DFT results

PBE gives manganese gallium nitride (space group Pm-3m, #221) a DOS within ~0.2 eV of EF of 0.706 states/eV per atom, a DOS spin polarization near EF of -29.71 % and a maximum local spin moment of 1.033 μ_B. Measurements on it find an ordered moment of 2.34 μB (cubic, for Mn, 4.2 K).
rSCAN gives VMo3N4 (space group P2/m) (on the lattice of NbMo3N4) a DOS within ~0.2 eV of EF of 0.558 states/eV per atom.